Simulation summary

crystal & space group & method & result \\
\hline
Tl2Ra2Ca2Cu3O10 & Imm2 & r2SCAN+U & thallium 6s occupation number per atom 1.0; occupied Tl 6s band centre relative to E_F -6.95 eV; thallium 6p occupation number per atom 0.7; occupied Tl 6p band centre relative to E_F -4.52 eV; copper 3d occupation number per atom 9.3; occupied Cu 3d band centre relative to E_F -4.12 eV \\
BaNiGe3 & Cmcm, #63 & r2SCAN & germanium 4p occupation number per atom 2.9; occupied Ge 4p band centre relative to E_F -3.11 eV \\
TaPd9In2 & P4/mmm, #123 & r2SCAN & indium 5p occupation number per atom 1.9; occupied In 5p band centre relative to E_F -3.64 eV \\
LaB2C2 & P4/mbm, #127 & r2SCAN & lanthanum 5d occupation number per atom 1.7; occupied La 5d band centre relative to E_F -4.00 eV; lanthanum 4f occupation number per atom 0.2; occupied La 4f band centre relative to E_F -2.59 eV; boron 2p occupation number per atom 2.2; carbon 2p occupation number per atom 3.3 \\
C22H22N4NiO4 & P-1, #2 & r2SCAN+rVV10 & nitrogen 2p occupation number per atom 3.3; DOS-weighted average of E − E_VBM over occupied N 2p states -4.87 eV; hydrogen 1s occupation number per atom 0.6; DOS-weighted average of E − E_VBM over occupied H 1s states -6.14 eV; nickel 3d occupation number per atom 8.3; DOS-weighted average of E − E_VBM over occupied Ni 3d states -1.60 eV \\
K3InBi2 & Ibam, #72 & r2SCAN+rVV10 & potassium 3p occupation number per atom 6.0; DOS-weighted average of E − E_VBM over occupied K 3p states -14.79 eV; indium 5s occupation number per atom 1.2; DOS-weighted average of E − E_VBM over occupied In 5s states -4.91 eV; indium 5p occupation number per atom 1.9; bismuth 6s occupation number per atom 1.7 \\
Zr2Ir3Sn2 & R3m, #160 & r2SCAN & zirconium 4d occupation number per atom 3.0; occupied Zr 4d band centre relative to E_F -3.48 eV; iridium 5d occupation number per atom 8.1; occupied Ir 5d band centre relative to E_F -3.59 eV; tin 5s occupation number per atom 1.3; occupied Sn 5s band centre relative to E_F -9.00 eV \\
Rb2Mn2(SO4)3 langbeinite & - & r2SCAN+U & rubidium 4p occupation number per atom 6.0; DOS-weighted average of E − E_VBM over occupied Rb 4p states -9.27 eV; manganese 3d occupation number per atom 5.1; DOS-weighted average of E − E_VBM over occupied Mn 3d states -1.74 eV; sulfur 3p occupation number per atom 1.2; DOS-weighted average of E − E_VBM over occupied S 3p states -6.97 eV \\
CaIrAl & Pbcm, #57 & r2SCAN & iridium 5d occupation number per atom 8.5; occupied Ir 5d band centre relative to E_F -2.48 eV; aluminum 3p occupation number per atom 2.3; occupied Al 3p band centre relative to E_F -3.43 eV \\
Ca3AuZn3 & C2/m, #12 & r2SCAN & gold 5d occupation number per atom 9.8; occupied Au 5d band centre relative to E_F -4.89 eV; zinc 3d occupation number per atom 10; occupied Zn 3d band centre relative to E_F -7.41 eV \\
RbFe2Te3 & Cmcm, #63 & r2SCAN+rVV10 & tellurium 5p occupation number per atom 4.7; DOS-weighted average of E − E_VBM over occupied Te 5p states -2.38 eV \\
TaVPt6 & P4/mmm, #123 & r2SCAN & tantalum 5d occupation number per atom 3.8; occupied Ta 5d band centre relative to E_F -4.47 eV; vanadium 3d occupation number per atom 3.7; occupied V 3d band centre relative to E_F -2.16 eV; platinum 5d occupation number per atom 8.9; occupied Pt 5d band centre relative to E_F -4.13 eV \\
α-P4S5 & - & r2SCAN+rVV10 & phosphorus 3p occupation number per atom 3.0; sulfur 3p occupation number per atom 4.4; DOS-weighted average of E − E_VBM over occupied S 3p states -2.72 eV \\
BiTiNbO6 & P-31c & r2SCAN & niobium 4d occupation number per atom 2.5; DOS-weighted average of E − E_VBM over occupied Nb 4d states -4.84 eV; oxygen 2p occupation number per atom 4.9; DOS-weighted average of E − E_VBM over occupied O 2p states -3.46 eV \\
V5Te8 & C2/m, #12 & r2SCAN+rVV10 & vanadium 3d occupation number per atom 3.9; occupied V 3d band centre relative to E_F -1.70 eV; tellurium 5s occupation number per atom 1.8; occupied Te 5s band centre relative to E_F -11.30 eV; tellurium 5p occupation number per atom 4.4; occupied Te 5p band centre relative to E_F -2.97 eV \\
C14H10Cl2Fe2O4Si & C2/c, #15 & r2SCAN+rVV10 & carbon 2p occupation number per atom 2.7; DOS-weighted average of E − E_VBM over occupied C 2p states -5.03 eV; oxygen 2p occupation number per atom 4.4; DOS-weighted average of E − E_VBM over occupied O 2p states -5.91 eV; chlorine 3p occupation number per atom 5.4; DOS-weighted average of E − E_VBM over occupied Cl 3p states -2.54 eV \\